MgSc2Zn [P4mm], (110) surface, 6.6 Å film / GGA-PBEsol / density of electronic states g(E) within roughly 0.2 eV on either side of the Fermi level 1.165 states/eV per atom
Pt2Al3 [P-3m1], Mg substituting for Pt, 1 in 18 / SCAN / density of electronic states g(E) within roughly 0.4 eV on either side of the Fermi level 0.175 states/eV per atom